MACE-MPA-0 (machine-learned potential) gives Ir2O8RuW in Cmmm, #65 (-1% biaxial strain in the (100) plane) an elastic strain energy of 3.555 meV atom⁻¹ and a half-trace of the in-plane stress tensor (compression negative) of -5.069 GPa.
MACE-MPA-0 (machine-learned potential) gives TaNb3O8 in C2/m a bulk modulus B0 of 229 GPa.
r2SCAN+rVV10 gives O5WZr in I4mm, #107 a cell volume per atom of 19.5 A^3/atom.
PW91 gives NbW2C3 in P63/mmc (remark: doubtful: the cells may differ in a second way, such as a distortion that only some of them made, so their differences needn't come from the stated change) a total energy minus that of the P3m1 configuration in which 17% of pairs are unlike of -413.9 meV atom⁻¹.
r²SCAN gives As2Mg3P2Sb2 in Cmm2, #35 (+1% uniaxial strain along [010]) a maximum first-shell bond length around arsenic of 2.800 Å and an average transverse strain of -0.353 %.
GGA-PBE predicts that ordered Ta0.5Nb1.5CN in C2/m, #12 (+1.5% biaxial strain in the (100) plane) has a DOS within ~0.2 eV of EF of 0.361 states/eV per atom, an elastic strain energy of 7.760 meV atom⁻¹ and a half-trace of the in-plane stress tensor (compression negative) of 7.610 GPa.
B3LYP predicts that silicon in C2/m, #12 has a calculated minimum direct band gap of 1.776 eV. In experiments on Si (phase not stated), the smallest direct gap is 3.4 eV (4.2 K, at Γ point).
WC predicts that InPtSn in I-4m2, #119 (remark: doubtful: it includes the strain energy of another functional's geometry) has an energy relative to the Pmmn ordering of -10.12 meV atom⁻¹.
GGA-PBEsol gives I3La5Si5 in C2/m, #12 (-3% biaxial strain in the (001) plane) a maximum first-shell bond length around silicon of 2.451 Å and a strain perpendicular to the (001) plane of 2.924 %.
GGA-PBE gives scandium tantalate in P21, #4 (+4.5% biaxial strain in the (100) plane) a hole effective mass mh* harmonically averaged over directions of 1.048 mₑ.
GGA-PBE gives AsEuGaRu2 in I4mm, #107 (+1.5% biaxial strain in the (001) plane, other dimensions held) (remark: doubtful) a DOS within ~0.2 eV of EF of 1.162 states/eV per atom and a near-EF spin polarization of 58.25 %.
GGA-PBE gives a sheet of AsSbSTe2 (+0.8% biaxial strain in its plane) a calculated minimum direct band gap of 0.934 eV.